First-principles data

La2SiN3 [Cmce]; r²SCAN; maximum ρλ over the transport axes 29.0 ×10⁻¹⁶ Ω m²